Computed values

Task: estimate the r²SCAN+rVV10 result for a two-layer heterostack of H-WSTe atop MoSe₂ with an AbA CbC stacking sequence and S below and Te above the upper layer's W plane (sites labeled bottom to top, uppercase for anions and lowercase for cations, strained to the same lattice parameter) (remark: not checked against measurements).
Answer: energy relative to AbA BaB stacking 11.12 meV per unit cell, interlayer spacing between the facing atomic planes 3.183 Å, electrostatic potential step (vacuum above minus below) 1414.5 mV, interlayer shear mode of rigid layers 13.4 cm-1, interlayer breathing mode of rigid layers 25.4 cm-1 and electron transfer from the lower layer to the upper 1.98 ×10¹² cm⁻²

Task: estimate the rev-vdW-DF2 result for a bilayer of WSSe (S-W-Se from the bottom) on MoSSe (Se-Mo-S from the bottom) in AbA AcA stacking (sites lettered from the bottom, anions in capitals, strained to a common lattice) (remark: not checked against measurements; sensitive to the choice of valence shells).
Answer: energy relative to AbA BaB stacking 71.12 meV per unit cell and interlayer spacing between the facing atomic planes 3.595 Å

Q: What does r²SCAN+rVV10 give for a bilayer of MoSSe (S-Mo-Se from the bottom) on WSe2 with its upper layer shifted 1/6 of the cell's long diagonal from AbA AcA stacking (sites lettered from the bottom, anions in capitals, strained to a common lattice, AbA BaB is at 1/3) (remark: not checked against measurements)?
A: The energy relative to AbA BaB stacking is 46.10 meV per unit cell, the interlayer spacing between the facing atomic planes is 3.508 Å and the electrostatic potential step (vacuum above minus below) is 647.2 mV.